According to PBEsol, Zn2Si2P3Sb (C2, no. 5) has a softest optical mode frequency at q = 0 (negative if unstable) of 80.14 cm-1.
According to PET-OMat-S (machine-learned potential), UMn2Sn2 (I4/mmm, no. 139) (remark: not the ground state; doubtful: it relaxed to a cell whose proportions differ from the given one's by over 8%) has a softest optical mode frequency at q = 0 (negative if unstable) of 46.08 cm-1.
According to MACE-MPA-0 (machine-learned potential), In3Ga3PAs5 (R3) has a softest optical mode frequency at q = 0 (negative if unstable) of 53.85 cm-1.
According to rVV10, C18H14O2Se2 (P-1, no. 2) (at p = 2 GPa) has a softest optical mode frequency at q = 0 (negative if unstable) of 53.91 cm-1.
At the HSE06 level, Sc3Rh2Pt (P4/mmm, no. 123) shows a softest optical mode frequency at q = 0 (negative if unstable) of 83.61 cm-1.
According to SevenNet-l3i5 (machine-learned potential), Cd5Hg2Se7 (R3m, no. 160) has a softest optical mode frequency at q = 0 (negative if unstable) of 16.11 cm-1.
At the PET-OMAD-S (machine-learned potential) level, Ba3LaAg4 (R-3m, no. 166) shows a softest optical mode frequency at q = 0 (negative if unstable) of 37.89 cm-1.
According to PET-OMat-S (machine-learned potential), PtAg6 (I4/mmm, no. 139) has a softest optical mode frequency at q = 0 (negative if unstable) of 40.33 cm-1.
According to SevenNet-l3i5 (machine-learned potential), NiAgIn4 (P4/mmm) has a softest optical mode frequency at q = 0 (negative if unstable) of 52.82 cm-1.
According to PET-OMAD-S (machine-learned potential), HfTaAl (P63/mmc) has a softest optical mode frequency at q = 0 (negative if unstable) of 53.46 cm-1.
At the PBEsol level, MgScS2 (R-3m) shows a softest optical mode frequency at q = 0 (negative if unstable) of 207.2 cm-1.
According to PBEsol, WCu4 (R-3m) has a softest optical mode frequency at q = 0 (negative if unstable) of 63.27 cm-1.
According to PBEsol, Cd2PCl (R3m) has a softest optical mode frequency at q = 0 (negative if unstable) of 33.22 cm-1.
According to SevenNet-0 (machine-learned potential), WCo2Ni (P4/mmm) has a softest optical mode frequency at q = 0 (negative if unstable) of 123.2 cm-1.
At the SevenNet-0 (machine-learned potential) level, Fe7Pt9 (I4/mmm, no. 139) (remark: not the ground state) shows a softest optical mode frequency at q = 0 (negative if unstable) of 50.40 cm-1.
At the PET-MAD-S 1.6 (machine-learned potential) level, Au5Ge (C2/m, no. 12) (remark: doubtful) shows a softest optical mode frequency at q = 0 (negative if unstable) of 18.81 cm-1.
At the PBEsol level, Zn2SeO (P-4m2) shows a softest optical mode frequency at q = 0 (negative if unstable) of 56.89 cm-1.
According to PET-OMat-S (machine-learned potential), Sr4MgS5 (I4/mmm, no. 139) has a softest optical mode frequency at q = 0 (negative if unstable) of -142.9 cm-1.
According to SevenNet-0 (machine-learned potential), TlIrCrO6 (P312, no. 149) has a softest optical mode frequency at q = 0 (negative if unstable) of 66.48 cm-1.
At the PET-MAD-S 1.6 (machine-learned potential) level, B5N4As (Imm2) shows a softest optical mode frequency at q = 0 (negative if unstable) of 241.5 cm-1.
According to PET-MAD-S 1.6 (machine-learned potential), In3Ga3Sb2As4 (P3m1, no. 156) has a softest optical mode frequency at q = 0 (negative if unstable) of 25.52 cm-1.
At the PET-OMat-S (machine-learned potential) level, RhAg3Cu4 (Pmm2) shows a softest optical mode frequency at q = 0 (negative if unstable) of 86.48 cm-1.
According to HSE06, Sc2OsAu (P4/mmm, no. 123) has a softest optical mode frequency at q = 0 (negative if unstable) of 89.33 cm-1.
At the PBEsol level, Sc5AsTe4 (Immm) shows a softest optical mode frequency at q = 0 (negative if unstable) of 24.98 cm-1.
According to PET-OMAD-S (machine-learned potential), Nb2MoGe2 (P4/mbm, no. 127) has a softest optical mode frequency at q = 0 (negative if unstable) of 95.95 cm-1.
According to MACE-MPA-0 (machine-learned potential), Ca2Ag2Bi2Se3S3 (Pm, no. 6) has a softest optical mode frequency at q = 0 (negative if unstable) of 20.19 cm-1.
According to PBEsol+D3, rutile magnesium fluoride (P42/mnm, no. 136) has a softest optical mode frequency at q = 0 (negative if unstable) of 71.00 cm-1.
At the PBEsol level, Hf6Sn2As (P-62m) shows a softest optical mode frequency at q = 0 (negative if unstable) of 70.21 cm-1.
At the HSE06 level, Pt5CuSi (P4/mmm, no. 123) shows a softest optical mode frequency at q = 0 (negative if unstable) of 51.78 cm-1.
According to PET-OMat-S (machine-learned potential), FeCoPd6 (P4/mmm, no. 123) has a softest optical mode frequency at q = 0 (negative if unstable) of 93.61 cm-1.
At the GFN1-xTB (tight binding) level, Ga2PAs (P-4m2) shows a softest optical mode frequency at q = 0 (negative if unstable) of 59.28 cm-1.
At the PET-MAD-S 1.6 (machine-learned potential) level, SrLiZnAs2 (I-4m2, no. 119) shows a softest optical mode frequency at q = 0 (negative if unstable) of 65.88 cm-1.